Calculations on the initial uptake of bis(ethylcyclopentadienyl)ruthenium after the inhibitor (dimethylamino)trimethylsilane (100 Pa; a full layer wherever it stays) on Ru(0001) (clean) vs. a-HfO2 (6.7 OH nm⁻²) (precursor at 10 Pa) with transition-state theory on optB88-vdW//r2SCAN+rVV10 (no better than guessing on published processes) (remark: r2SCAN+rVV10 missed its lab check on sticking probabilities; first steps on ideal surfaces, not a film's selectivity; one patch of a glass that a learned potential made; this approach missed its lab check on selectivity; uptake on HfO2 is rough; uptake on Ru(0001) is rough) yield a log10 of the uptake rate ratio of Ru(0001) to HfO2 at 150 °C of 26.2 and a log10 of the uptake rate ratio of Ru(0001) to HfO2 at 250 °C of 21.3.